DFT results

We ran r2SCAN+D3(BJ) on Bi<sub>2</sub>SbAsSe<sub>3</sub>Te<sub>3</sub> (Pm) (remark: doubtful: it includes the strain energy of another functional's geometry) and found that its formation energy referenced to the Cm phases of Bi<sub>2</sub>Sb<sub>2</sub>Se<sub>3</sub>Te<sub>3</sub> and Bi<sub>2</sub>As<sub>2</sub>Se<sub>3</sub>Te<sub>3</sub> is 2.799 meV/atom.